Ti$_{2}$TaNb (P2$_{1}$/m), m/n superlattice, m = 2, n = 2 by r2SCAN+SOC => DOS within ~0.4 eV of E$_{F}$ 1.355 states/eV per atom
Co$_{2}$Cu$_{3}$Pd$_{3}$ (Pmmm), m/n superlattice, m = 1, n = 1 by DFT (PBEsol) => DOS within ~0.4 eV of E$_{F}$ 1.097 states/eV per atom, spin polarisation in the vicinity of the Fermi level -68.66 %, largest atomic spin magnetic moment 1.990 Bohr magnetons
HfPd$_{2}$Cu (P4/mmm) by DFT (r2SCAN) => DOS within ~0.4 eV of E$_{F}$ 0.773 states/eV per atom
Ta2WAl (P4/mmm) by DFT (PBEsol) => DOS within ~0.4 eV of E$_{F}$ 0.580 states/eV per atom, G$_{H}$ 91.17 GPa, VRH-averaged elastic modulus E 238.5 GPa, elastic stiffness c11 289.8 GPa, elastic stiffness c12 179.6 GPa, elastic stiffness c13 153.5 GPa
rhombohedral Ni$_{3}$C by DFT (r2SCAN) (remark: doubtful: the average over energy may be far from the value at the Fermi level itself, and can even change the other way) => DOS within ~0.4 eV of E$_{F}$ 0.583 states/eV per atom
CrRu$_{3}$Zn$_{2}$ (P4/mmm) by SCAN+rVV10 => DOS within ~0.4 eV of E$_{F}$ 0.872 states/eV per atom, spin polarisation in the vicinity of the Fermi level 16.58 %, largest atomic spin magnetic moment 1.279 Bohr magnetons
Nb$_{2}$Co$_{2}$Ga (P4/mbm) by DFT (PBEsol) => DOS within ~0.4 eV of E$_{F}$ 0.634 states/eV per atom
Hf$_{2}$TaNbCr$_{8}$ (P-4m2), m/n superlattice, m = 2, n = 2 by hybrid DFT (HSE06) => DOS within ~0.4 eV of E$_{F}$ 0.404 states/eV per atom
Na$_{2}$TiAlTe$_{4}$ (P-3m1), m/n superlattice, m = 2, n = 2 by vdW-DF2 => DOS within ~0.4 eV of E$_{F}$ 0.453 states/eV per atom, spin polarisation in the vicinity of the Fermi level 74.04 %, largest atomic spin magnetic moment 0.882 Bohr magnetons
Nb$_{2}$Ti$_{2}$MoWCo$_{2}$ (P4mm), m/n superlattice, m = 1, n = 1 by WC => DOS within ~0.4 eV of E$_{F}$ 0.927 states/eV per atom
Ni$_{2}$TeSe$_{6}$ (P-31m) by hybrid DFT (HSE06) => DOS within ~0.4 eV of E$_{F}$ 0.419 states/eV per atom
bcc Cr by hybrid DFT (HSE06) => DOS within ~0.4 eV of E$_{F}$ 0.424 states/eV per atom
In4Bi (P-3m1) by rSCAN (remark: doubtful: differences from other cells or methods may come from unequal k-meshes, smearings or other settings) => DOS within ~0.4 eV of E$_{F}$ 0.442 states/eV per atom
HfInN2 (P4/mmm), 3 + 3 superlattice by AM05 => DOS within ~0.4 eV of E$_{F}$ 0.184 states/eV per atom
NbCu$_{2}$Al (P4/mmm) by DFT (r2SCAN) => DOS within ~0.4 eV of E$_{F}$ 0.506 states/eV per atom
YPt2Ga2 (P4/nmm) by v2-sregTM => DOS within ~0.4 eV of E$_{F}$ 0.498 states/eV per atom
TiNb (P-6m2), m/n superlattice, m = 3, n = 3 by DFT (r2SCAN) => DOS within ~0.4 eV of E$_{F}$ 1.314 states/eV per atom
LiPd$_{2}$ (Fd-3m) by DFT (PBEsol) => DOS within ~0.4 eV of E$_{F}$ 0.456 states/eV per atom
NbSeS (C2/m) by r2SCAN+D3(BJ) => DOS within ~0.4 eV of E$_{F}$ 0.520 states/eV per atom
Cu2Sn (Pnma) by DFT (r2SCAN) => DOS within ~0.4 eV of E$_{F}$ 0.289 states/eV per atom
Ta$_{3}$Rh (Pm-3n) by rev-vdW-DF2 => DOS within ~0.4 eV of E$_{F}$ 0.688 states/eV per atom
PtSn4-type IrSn$_{4}$ by WC => DOS within ~0.4 eV of E$_{F}$ 0.374 states/eV per atom
TiRhCu$_{2}$Ni$_{2}$ (P-4m2), m/n superlattice, m = 2, n = 2 by DFT (PBEsol) (remark: doubtful: the average over energy may be far from the value at the Fermi level itself, and can even change the other way) => DOS within ~0.4 eV of E$_{F}$ 0.899 states/eV per atom
Ga$_{2}$Al$_{2}$N$_{3}$P (R3m) by MGGAC => DOS within ~0.4 eV of E$_{F}$ 0.063 states/eV per atom